Calculated properties

| Crystal | Space group | Method | ρ [g/cm³] | avg. NN distance rNN [Å] | a-axis lattice constant [Å] | b lattice parameter [Å] | Lattice parameter c [Å] | avg. 1NN shell distance (Te site) [Å] |
|---|---|---|---|---|---|---|---|---|
| Cs2SiTe4 | P-1 | DFT-PBEsol | 4.526 | 2.867 | 8.033 | 9.053 | 10.23 | 2.591 |